Simulation summary

Formula	Space group	Case	Functional	Result
monoclinic SbTeI	C2/m	absolute temperature 600 K	r2SCAN+rVV10	a-axis lattice thermal conductivity of a single 100 nm grain 0.21 W m-1 K-1; lattice thermal conductivity along the b axis within a single 100 nm grain 1.0 W m-1 K-1; lattice thermal conductivity along the c axis within a single 100 nm grain 0.26 W m-1 K-1
tetragonal Nb4SrBaO12	P4/mmm	n-type conduction	HSE06 + SOC	Seebeck coefficient (1e+18 cm⁻³ doping, 900 K) -709 μV K⁻¹; Seebeck coefficient (1e+19 cm⁻³ doping, 900 K) -511 μV K⁻¹; Seebeck coefficient (1e+20 cm⁻³ doping, 900 K) -316 μV K⁻¹; Seebeck coefficient (1e+21 cm⁻³ doping, 900 K) -137 μV K⁻¹